Computed values

binary-encounter-Bethe (BEB) theory on G0W0 levels//ωB97X-D3(BJ) run on gaseous IrO2I, name: iododioxoiridium (remark: not checked against measurements) finished: total electron ionization cross section at 10 eV = 0.0430 Å², total electron ionization cross section at 12 eV = 0.647 Å², total electron ionization cross section at 15 eV = 2.30 Å², total electron ionization cross section at 20 eV = 5.23 Å², total electron ionization cross section at 30 eV = 9.20 Å², total electron ionization cross section at 50 eV = 12.4 Å²
DFT-r2SCAN run on Mn diffusion along the bcc Mo Σ3[1-10](112) STGB (remark: this method missed its lab check) finished: energy of Mn in the substitutional position above its ground-state configuration there = 0.00 eV, E(Mn_Mo + V_Mo pair) − E(most stable Mn state there) = 2.58 eV, energy of the Mn interstitial/interstitialcy relative to the lowest-energy Mn configuration there = 3.61 eV
r²SCAN+rVV10//rev-vdW-DF2 run on SiH2Cl on the N(CH3)2-modified TaSi2(10-12) slab (silicon termination, initial N(CH3)2 surface density 3.9 per nm²), 1.53 nm² cell (remark: the same calculation in rev-vdW-DF2 missed its lab check on clean surfaces; the layer rearranges into a higher form than its reference, and a lower one may exist) finished: formation energy relative to SiH4(g), HCl(g) and H2(g) = -1.22 eV, adsorption energy penalty vs. the clean surface (positive = weaker binding) = 0.65 eV
r²SCAN ΔSCF on r²SCAN+rVV10 geometries run on hydroxylated alpha-phase Al2O3 (0001) with 15.3 × 10¹⁴ bridging OH groups per cm², surface O atom (bonded to 2 Al, and to Al of the adsorbate; accepting an H bond from O; level with the adsorbate-free surface's top heavy atom) beside the adsorbed product of the step O-AlH2(NEtMe2)* + H2O → O-AlH(OH)(NEtMe2)* + H2 (earlier: AlH3(NEtMe2) binds at O-H and loses H as H2), coverage 0.73 per nm² (remark: its lab check passed, but had no case like this; the product may have lower forms) finished: BE(O 1s) relative to E_vac of the surface prior to adsorption (single-line experimental calibration) = 533.47 eV, O 1s binding energy shift relative to the substrate peak = -0.77 eV, initial-state O 1s chemical shift referenced to the substrate signal = -0.96 eV, final-state component of the O 1s CLS (referenced to the substrate line) = 0.19 eV
rev-vdW-DF2 run on isolated Sr atom on defective free-standing ML 1H-NbS2 (one V_S, upper S sublayer) (remark: not checked against measurements) finished: Ea for penetration of the sheet from above, from the landing site = 4.97 eV, through-sheet diffusion barrier from below, starting at the landing site = 4.96 eV
DFT-r2SCAN run on O at the Σ9 (221)[1-10] symmetric tilt grain boundary in fcc Ir, substituting for Ir, 4.51 solute atoms per nm² finished: nearest-neighbour O–Ir spacing (minimum) = 2.01 Å, Bader partial charge on the O solute = -0.83 e, additional expansion perpendicular to the boundary plane vs. the clean boundary = 0.00 Å
DFT-r2SCAN run on interstitial La in amorphous Ta40W35Si25, relaxed from the largest voids, mean over sites (remark: a learned potential made the glass) finished: Bader effective charge of La at the easiest hop's saddle, positive for electron loss = 0.73 e, volume assigned to lanthanum by Bader partitioning at the transition state of the lowest-activation-energy hop = 19.4 Å3, magnetic moment of La at the saddle point of the jump with the lowest migration barrier = 0 Bohr magnetons, shortest interatomic distance to La at the saddle point of the minimum-barrier jump = 2.62 Å
PBEsol on r²SCAN geometries run on cubic gallium phosphide (GaP) (F-43m, no. 216), knocked-on phosphorus atom, bonded to 4 Ga, 144-atom cell at 0 K, kicked along [-0.2 -1 -0.57], 29° from pointing at a bonded neighbour, on a line that passes 1.1 Å from the Ga atom 2.1 Å ahead, one trajectory after a recoil of 20.6 eV (remark: not checked against measurements; may be off, as a trajectory didn't conserve energy well) finished: maximum potential energy along the trajectory relative to the perfect crystal = 15.01 eV
r²SCAN on HSE06 geometries run on zinc-blende Si0.5Ge0.5, Re_Si defect, an ordered alloy, charge 0, spin 1/2, about D2d symmetry, nucleus: Si with 4 Ge at 2.40 Å, 7.86 Å from the atom with the most spin, mean of 8 alike (remark: the isotropic part lacks core polarization) finished: isotropic part of the ²⁹Si hyperfine tensor = -1.64 MHz, ²⁹Si anisotropic hyperfine parameter b (with A∥ = a + 2b) = -0.26 MHz
ωB97M-V//ωB97X-D3(BJ) run on gas-phase dissociative ionization e⁻ + Co(CO)2(NO)(SMe2) → Co(CO)(NO)(SMe2) + CO⁺ + 2 e⁻ (remark: not checked against measurements; spin-contaminated) finished: thermochemical threshold Eth(0 K) = 15.31 eV
rev-vdW-DF2 run on a 2-atom Pt cluster on β-Si3N4(10-10) with 4.5 NH2 and 4.5 NH per nm², lowest form found, unreacted with the surface (remark: the same calculation in r2SCAN+rVV10 missed its lab check; may include a change of the surface itself; a lower flat form between the capping groups may have been missed) finished: energy per metal atom referenced to the bulk phase of the metal = 2.57 eV
DFT-r2SCAN run on hexagonal tantalum diboride (TaB2) (P6/mmm, no. 191), one extra In atom, having taken the site of one B, which it pushed off finished: In site moment, m(In) = 0 Bohr magnetons, defect relaxation volume = 31.2 Å3, nearest In–B separation = 2.10 Å, nearest In–Ta separation = 2.65 Å
optB88-vdW//rev-vdW-DF2 run on c-C(CH3)(SiCl3)CHCHCHCH adsorbed on HfSi(210) with Si termination (cell axes b < c < a) (remark: the same calculation in rev-vdW-DF2 missed its lab check) finished: surface binding energy of the adsorbate, Eb (negative if bound) = -1.21 eV, ΔEf [CH4(g)/SiH4(g)/HCl(g)/H2(g) reference] = 2.69 eV
RPBE//rev-vdW-DF2 run on N2O on Cp-precovered Rh(111) (1.9 Cp/nm²), 1.57 nm² cell (remark: the same calculation in rev-vdW-DF2 missed its lab check on clean surfaces; the clean surface's cell may differ in width) finished: adsorption energy penalty vs. the clean surface (positive = weaker binding) = -0.10 eV
HSE06 on r²SCAN geometries run on amorphous In-Ga oxide (In:Ga = 2:1), Ga atom (with a share of the trapped electrons; neighbours O at 1.90, 1.92 and 1.92 Å; nearest metal Ga at 2.60 Å; 2.77 Å from the defect) at an O vacancy holding one H (charge -1; as H on metal; the missing O was bonded to 1 In and 2 Ga; nearest metals Ga at 1.8 Å, Ga at 2.0 Å, In at 2.4 Å, Ga at 2.8 Å and In at 3.1 Å) (remark: such values missed their lab check; a learned potential made the glass; it may ionize in a larger cell; metals trap two of the electrons, and in HSE06 such forms are almost never as stable as charge +1; the sign means little, as η is near 1) finished: ⁷¹Ga C_Q = -16.8 MHz, electric field gradient asymmetry parameter = 0.98
r²SCAN with half a core hole run on amorphous In-Ga-Zn oxide (In:Ga:Zn = 5:1:6), O atom (neighbours Zn at 2.00 Å (which has 4 O), Zn at 2.01 Å (4 O), In at 2.14 Å (6 O), In at 2.34 Å (6 O)), defect-free, quenched sample 6, 1 eV broadening, energy scale calibrated to ZnO's measured peak (remark: such values missed their lab check; a learned potential made the glass) finished: photon energy at which the O K-edge absorption cross section first reaches 0.25 Mb = 531.75 eV, center of mass of the O K-edge XAS spectrum between 528 and 548 eV = 538.34 eV, oxygen K-edge absorption peak energy (1st of 2 peaks) = 533.7 eV, O K-edge XAS peak position (peak 2 of 2) = 537.3 eV